DFT results

crystal  case  functional  result
zinc and hafnium co-doped AlN, hexagonal BN-like polymorph with planarity enforced, 16.7% and 16.7% of cation sites respectively  clamped to the wurtzite phase's (0001) plane at 0% biaxial strain, one quasi-random Al32Zn8Hf8N48 cell  r2SCAN+rVV10  mean net Bader charge of Al 2.52 e; mean net Bader charge of Zn 1.11 e; mean net Bader charge of Hf 2.33 e; mean net Bader charge of N -2.25 e
Ca-Sn codoped zincblende AlN with 16.7% and 16.7% of the cations replaced, respectively  stress-free, one quasi-random Al32Ca8Sn8N48 cell  r2SCAN+rVV10  mean net Bader charge of Al 2.48 e; mean net Bader charge of Sn 1.95 e; mean net Bader charge of Ca 1.43 e; mean net Bader charge of N -2.22 e
layered hexagonal (held flat) AlN with Si on 6.25% of the cation sites and compensating vacancies on 2.08% of the cation sites  clamped to the wurtzite phase's (0001) plane at -1% biaxial strain, one quasi-random Al44Si3N48 cell  r2SCAN+rVV10  mean net Bader charge of Al 2.53 e; mean net Bader charge of Si 3.20 e; mean net Bader charge of N -2.52 e
planar-constrained hexagonal h-Al0.67Sc0.33N with 16.7% of the cations replaced by Y  clamped to the wurtzite phase's (0001) plane at -2% biaxial strain, one quasi-random Al24Sc16Y8N48 cell  r2SCAN+rVV10  mean net Bader charge of Al 2.50 e; mean net Bader charge of Sc 1.85 e; mean net Bader charge of Y 1.93 e; mean net Bader charge of N -2.19 e